Compound; Case; Method; Breaking Al-N bond distance at the TS [angstrom]; Absolute value of the transition-state imaginary frequency, frozen slab [cm⁻¹]; q_ads(TS), net Bader charge [e]; ZPE correction to Ea,fwd [eV]
reaction Al(N(CH3)2)2(acac)* → Al(N(CH3)2)(acac)* + N(CH3)2* on Al/Cu-terminated θ-CuAl2(101); acac: acetylacetonate; rev-vdW-DF2; 2.83; 59; -0.38; -0.02